Simulation summary

a suspended 4-cation-layer-thick TiO2 membrane cut parallel to the (101) plane of anatase (I41/amd) (2×1 lateral supercell (A = 39 Å²), top and bottom surfaces each carrying 4 HF) was studied in r2SCAN+rVV10 (remark: not checked against measurements; some molecules are loosely bound and turn easily; sensitive to the arrangement of H), where its mean Bader charge of O bound to 2 cations (at the face with the lower vacuum level) equals -1.12 e, its mean bond length of O bound to 3 cations (at the face with the lower vacuum level) equals 1.95 Å, its mean Bader charge of O bound to 3 cations (at the face with the lower vacuum level) equals -1.18 e and its mean Bader charge of OH3 bound to no cations (at the face with the lower vacuum level) equals 0.81 e.